Compound, Symmetry, Case, Theory, Result, observed
WVN₂ (tungsten vanadium nitride), "P6₃/mmc, hexagonal", +3.6% uniaxial strain along [11-20], PBE, cell length a 2.809 Å; unit-cell edge length c 11.08 Å; D_calc 11.30 g/cm^3; mean nearest-neighbour (NN) spacing 2.100 Å; distance from nitrogen to the closest atom in its first coordination shell 2.070 Å; longest N bond length in the first coordination shell 2.205 Å, -
beta-Nb₂N, -, -, PBEsol, cell length a 5.260 Å; unit-cell edge length c 4.947 Å; D_calc 8.397 g/cm^3; mean nearest-neighbour (NN) spacing 2.145 Å, "a = 5.267, c = 4.988 Å (β); Nb2N (hexagonal, P63/mmc): density = 8.31 g/cm³ (theoretical (X-ray) density)"
21R-SiC, R3m, -1.6% biaxial strain in the (0001) plane, PBE, cell length a 3.046 Å; unit-cell edge length c 53.31 Å; D_calc 3.265 g/cm^3; mean nearest-neighbour (NN) spacing 1.872 Å; distance from silicon to the closest atom in its first coordination shell 1.872 Å; longest Si bond length in the first coordination shell 1.899 Å, "unstrained SiC (21R, R3m): a = 3.073, c = 52.78 Å (300 K); unstrained SiC (4-layer polytype, P63mc): density = 3.21 g/cm³ (ceramic, sintered, mixed 4H/6H, powder with 0.6 wt% O)"
ZnO (zinc oxide), -, -, PBEsol, cell length a 3.238 Å; unit-cell edge length c 5.226 Å; D_calc 5.697 g/cm^3; mean nearest-neighbour (NN) spacing 1.973 Å, "a = 3.25, c = 5.213 Å (wurtzite, 298 K), density = 5.6 g/cm³ (zincite, synthetic)"
VFeS2F2, Pmm2, at 8 GPa, rev-vdW-DF2, cell length a 3.018 Å; b-axis length 4.407 Å; unit-cell edge length c 5.645 Å; D_calc 4.621 g/cm^3; mean nearest-neighbour (NN) spacing 2.086 Å; distance from sulfur to the closest atom in its first coordination shell 2.165 Å, -
orthorhombic CdSnO₃, -, -, r2SCAN, cell length a 5.615 Å; b-axis length 7.922 Å; unit-cell edge length c 5.491 Å; D_calc 7.591 g/cm^3; mean nearest-neighbour (NN) spacing 2.106 Å; distance from cadmium to the closest atom in its first coordination shell 2.261 Å, "a = 7.8 Å (distorted perovskite, pseudocubic cell, on the paper's own axes), density = 7.615 g/cm³ (perovskite type, X-ray cell volume)"
B3 In2 N3 P2, "Cm, monoclinic", at 5 GPa, r2SCAN, cell length a 9.897 Å; b-axis length 3.198 Å; unit-cell edge length c 7.841 Å; D_calc 5.337 g/cm^3; mean nearest-neighbour (NN) spacing 1.748 Å; d_avg (In site to first-shell neighbours) 2.134 Å, -
Sc₂GaAlO₆ (scandium gallium aluminum oxide), "Cm, monoclinic", -, PBEsol, cell length a 11.76 Å; b-axis length 3.054 Å; unit-cell edge length c 6.362 Å; D_calc 4.291 g/cm^3; mean nearest-neighbour (NN) spacing 1.923 Å; β (conventional cell) 106.9 deg, -